Computed values

ωB97X-D3(BJ) predicts that WF6 + PH3 → W(PH2)F5 + HF (gas-phase protonolysis) has a r(W–P) for the bond formed in the first product of 2.46 Å, a W–P Mayer bond order in the first product (new bond) of 1.16, a Hirshfeld partial charge on the W atom of the first product of 0.86 e, a H-F bond length in the second product (bond formed by the reaction) of 0.93 Å and a Mayer bond order of the new H-F bond in the second product of 0.97.
ωB97X-D3(BJ) gives the gas-phase protolysis WH2Cp2 + PH3 → WH2(PH2)Cp + CpH a r(W–P) for the bond formed in the first product of 2.32 Å, a W–P Mayer bond order in the first product (new bond) of 1.20, a Hirshfeld partial charge on the W atom of the first product of 0.14 e, a H-C bond length in the second product (bond formed by the reaction) of 1.11 Å and a Mayer bond order of the new H-C bond in the second product of 0.92.